Simulation summary

- Mn2FeB2 (Cmmm, no. 65): r2SCAN smallest cell that fits MgO(001) within 2% 71 Å², strain at the best simple match to MgO(001) 3.5 %